First-principles data

r2SCAN+rVV10 run on Sb ad-cluster of 5 atoms on Ta(110), lowest-energy 3D or upright configuration finished: shortest Sb-Sb distance within the cluster = 2.70 Å, shortest distance to a surface Ta atom = 2.69 Å, net Bader charge on the cluster = -1.67 e, net Hirshfeld spin moment on the cluster = 0.0 μB, adhesion energy against the free cluster frozen in this shape (positive if bound) = 10.20 eV
r2SCAN run on low-density amorphous InGaZnO4 (5.24 g/cm³), O atom (bonded to 2 In and 2 Zn; 3.89 Å from the defect) at interstitial H (charge +1; as a hydroxyl; nearest metals In at 2.6 Å, Zn at 2.6 Å, Ga at 2.7 Å, In at 2.8 Å and Zn at 2.8 Å) (remark: such values missed their lab check; a learned potential made the glass) finished: quadrupole coupling C_Q of ¹⁷O = -1.81 MHz, field-gradient asymmetry η = 0.01
r2SCAN with semicore states run on non-crystalline In2O3, O atom (bonded to 4 In at 2.12 to 2.40 Å), quenched sample no. 1, free of defects (remark: such values missed their lab check; a learned potential made the glass; the sign means little, as η is near 1) finished: quadrupole coupling C_Q of ¹⁷O = 1.94 MHz
RPBE at r2SCAN's lattice run on wurtzite GaN (P63mc), Si on N's site, charge 0, Cs but nearly C3v symmetry finished: mean distance from Si to 4 Ga neighbours (for the defect's Si) = 2.232 Å
PBE0-D3(BJ)//ωB97X-D3(BJ) run on dissociative electron attachment to gas-phase SnO(OH)2 yielding O⁻ and Sn(OH)2 (remark: not checked against measurements) finished: thermochemical threshold energy at 0 K = 0.94 eV
r2SCAN ΔSCF on r2SCAN+rVV10 geometries run on clean Ru(0001), F atom (bonded to 3 Ru of the surface) of the adsorbed product of the step MoF6 → MoF5* + F*, surface coverage 0.99 nm⁻² (remark: not checked against measurements; the product may have lower forms) finished: core-level F 1s binding-energy shift (relative to F bonded to Mo in gaseous MoF6, after adding the adsorbate-free surface's work function) = -4.93 eV, initial-state part of the F 1s shift (relative to F bonded to Mo in gaseous MoF6, after adding the adsorbate-free surface's work function) = -1.73 eV, final-state (screening) part of the F 1s shift (relative to F bonded to Mo in gaseous MoF6, after adding the adsorbate-free surface's work function) = -3.20 eV
HSE06 on r2SCAN geometries run on amorphous In-Ga-Zn oxide (In:Ga:Zn = 1:3:6), In atom (bonded to 6 O; 3.67 Å from the defect) at interstitial H (charge -1; as H on metal; nearest metals Zn at 1.7 Å, Zn at 1.7 Å, Zn at 2.9 Å, Ga at 3.0 Å and Zn at 3.3 Å) (remark: such values missed their lab check, which had only other elements; a learned potential made the glass; usually not the lowest form at this charge; includes a lasting rearrangement of the glass; the sign means little, as η is near 1) finished: quadrupole coupling C_Q of ¹¹⁵In = 66 MHz
r2SCAN+rVV10 run on NH2-terminated α-cristobalite SiO2(101) (4.9 NH2/nm²), band of the bend of NH bonded to Hf and Si (one mode per cell) at the reacting site after the step N-H* + Hf(NEtMe)4 → N-Hf(NEtMe)3* + HNEtMe, 1.6 nm² per periodic cell (remark: not checked against measurements; one of several forms of this termination; the product may have lower forms) finished: infrared intensity (per cell, field normal to the surface) = 94 km/mol
r2SCAN-D4//ωB97X-D3(BJ) run on gas-phase dissociative ionization e⁻ + InMe2Ph → InMePh⁺ + CH3 + 2 e⁻ (remark: not checked against measurements) finished: thermochemical threshold energy at 0 K = 8.27 eV
r2SCAN+rVV10 run on hydroxylated monoclinic ZrO2(-111), with 4.5 bridging OH per nm², carrying the product of MoCl5 → MoCl4* + Cl*, reaction MoCl4* + H2 → MoHCl3* + HCl, in-plane cell area 1.33 nm² (remark: not checked against measurements; the precursor's own reaction is doubtful; the reference surface relaxed to a lower form) finished: reaction energy (from the separated reactants to the adsorbed products) = 1.31 eV, reaction energy (from the separated reactants to the separated products) = 1.67 eV, desorption energy of the gaseous product = 0.36 eV
PBEsol on r2SCAN+rVV10 geometries run on bulk antipolar orthorhombic (Pbca) HfO2 (remark: not checked against measurements) finished: energy relative to the bulk monoclinic (P21/c) phase = 42.3 meV per cation
RPBE//rev-vdW-DF2 run on surface reaction CHCHCHCHCHC(ads) + O(ads) → CCHCHCHCHC(ads) + OH(ads) on Rh(111) finished: activation barrier from the separately adsorbed reactants = 1.38 eV
r2SCAN run on Cl substituting for Ni at the Σ3 (111)[1-10] symmetric tilt grain boundary in CsCl-type NiAl, substituting for Ni 1.7 Å from the boundary plane, one solute atom per 0.57 nm² (remark: not checked against measurements) finished: segregation energy from a substitutional site in bulk NiAl (negative if bound) = -0.07 eV
r2SCAN run on amorphous In-Ga-Zn-O (In:Ga:Zn = 1:4:1), O atom (bonded to 3 Ga; 3.89 Å from the defect) at interstitial H (charge -1; as a hydroxyl; nearest metals Ga at 2.4 Å, Ga at 2.5 Å, Ga at 2.9 Å, In at 3.1 Å and Ga at 3.3 Å) (remark: such values missed their lab check; a learned potential made the glass; metals trap two of the electrons, and in HSE06 such forms are almost never as stable as charge +1) finished: quadrupole coupling C_Q of ¹⁷O = 5.81 MHz, field-gradient asymmetry η = 0.80
B2GP-PLYP-D3(BJ)//ωB97X-D3(BJ) run on e + CoI(CO)2 → I + Co(CO)2+ + 2e (dissociative ionization, gas phase) (remark: not checked against measurements) finished: thermochemical threshold energy at 0 K = 9.64 eV
r2SCAN+rVV10 run on polar orthorhombic (Pca21) HfO2 with C on 6.25% of the cation sites, stress-free, one quasi-random Hf30C2O64 cell (remark: not checked against measurements) finished: mean optical permittivity = 4.59
PBE0-D3(BJ)//ωB97X-D3(BJ) run on Rh(PF3)2 + HCl abstraction channel of the gas-phase H + RhCl(PF3)2 reaction (remark: the same calculation in ωB97M-V missed its lab check on activation energies; the saddle lies below the separated products; part of the path wasn't followed, so the barrier may be higher) finished: transition-state enthalpy at 298 K (relative to the separated reactants, doublet path) = -128.9 kJ/mol
r2SCAN run on F at the asymmetric 61.9° grain boundary (1 -5 5)/(-7 -1 1) (Σ17) in fluorite CoSi2, lowest-energy decoration found, 3.96 solute atoms per nm² (remark: not checked against measurements; the solute changed the boundary's structure; a lower structure may exist) finished: segregation energy from its most stable site in bulk CoSi2 (negative if bound) (mean per solute atom) = -3.00 eV
r2SCAN+rVV10 run on freestanding (100) film of orthorhombic TiO2 (brookite, space group Pbca) with a thickness of 6 cation layers, (a, b, c) = (9.2, 5.4, 5.1) Å for indexing, 2:1 Cl-for-O exchange on both faces, 1 O replaced per face per 28 Å² cell (remark: not checked against measurements) finished: surface stress along the cell's 5.12 Å edge (positive if tensile) = -4.95 N/m, surface stress perpendicular to the cell's 5.12 Å edge (positive if tensile) = -2.33 N/m, magnitude of the shear surface stress along the cell's 5.12 Å edge = 0.11 N/m
ωB97M-V//ωB97X-D3(BJ) run on gaseous Cu(NH3)⁺, cation of: amminecopper finished: ground-state spin multiplicity = 1
LDA on r2SCAN+rVV10 geometries run on two paired substitutional Sc on Ga sites at the 180° domain boundary on the (21-30) plane in wurtzite GaN, IDB* structure, kink-kink separation 2.5 cells, kink-mediated wall motion using the existing kinks, charge q = 0, defect at (0.333, 0.667, 0) + (-0.667, -0.333, 0) in nonpolar-parent fractional coordinates, areal density 1/(87 Å²) on the wall (remark: not checked against measurements) finished: binding energy to the wall (positive if they attract) = 0.136 eV, size of its energy difference between the two domains = 0.000 eV
scalar-relativistic r2SCAN run on two-atom system of uncharged C and Zn in free space, lowest electronic state found, unrestricted calculation finished: expectation value of S² (0.125 Å apart) = 0.00, expectation value of S² (0.15 Å apart) = 0.00, expectation value of S² (0.2 Å apart) = 0.00, expectation value of S² (0.25 Å apart) = 0.00, expectation value of S² (0.3 Å apart) = 0.00, expectation value of S² (0.35 Å apart) = 0.00
HSE06 ΔSCF on r2SCAN+rVV10 geometries run on hydroxylated α-Al2O3(0001) surface with 15.3 bridging OH groups per nm², Si atom (in SiH3; bonded to 3 H, and to O of the surface) of the adsorbed product of the step O-H* + Si2H6 → O-SiH3* + SiH4, surface coverage 0.73 nm⁻² (remark: not checked against measurements; the product may have lower forms) finished: core-level Si 2p3/2 binding-energy shift (relative to Si bonded to 3 H and Si in gaseous Si2H6) = -0.99 eV
TASK run on C DB backed by three Si atoms near the interface of SiO2 with the polar faces of 4H-SiC, interface model 3, interface 2 (SiO2 on the carbon face, (000-1), of 4H-SiC), 0.9 Å into the 4H-SiC (remark: one site in one model; one charge is only metastable; the same calculation in HSE06 failed its lab check) finished: transition level above valence band of 4H-SiC (+1/0) = -0.29 eV